Simulation summary

Calculations on an In vacancy with added H near the interface of amorphous Al2O3 on amorphous In3GaZn2O8 (2.3 Å into the amorphous In3GaZn2O8 from interface 1) with HISS (remark: one site in one model; the passivant doesn't stay bonded at the defect; the defect moves or rebonds away from this site; the same calculation in HSE06 missed its lab check) yield an ε(+2/+1) − E_VBM, a-In3GaZn2O8 of 1.22 eV.
Calculations on interstitial O near the a-HfO2/a-In3GaZn2O8 interface (0.4 Å into the amorphous In3GaZn2O8 from interface 1, bonded to 1 Hf + 1 O + 2 Zn at charge 0, bonded to 2 In + 2 Zn at charge -2) with DFT-r2SCAN (remark: one site in one model; a metastable level in HSE06; the glass itself may hold the carrier; not converged with the cell's size; the same calculation in HSE06 missed its lab check) yield an ε(0/-1) − E_VBM, a-In3GaZn2O8 of 0.82 eV and an ε(-1/-2) − E_VBM, a-In3GaZn2O8 of 0.29 eV.